Computed values

* bare W(110) surface, reaction Hf(NMe2)4 → C8H23HfN4* + H* (by C-H scission; Hf(NMe2)4 = tetrakis(dimethylamido)hafnium) at a full inhibitor layer of (tert-butyl)(dimethylamino)dimethylsilane (bound by SiMe2(tBu)(NMe2) → SiC8H20N* + ½ H2; 2.0 per nm²), less one molecule per cell,, 1.48 nm² cell: r2SCAN+rVV10 (remark: an unconfirmed saddle) Bader charge of the reacting W atom at the transition state 0.16 e, Bader charge of the reacting C atom at the transition state 0.05 e, Bader charge of the reacting H atom at the transition state -0.10 e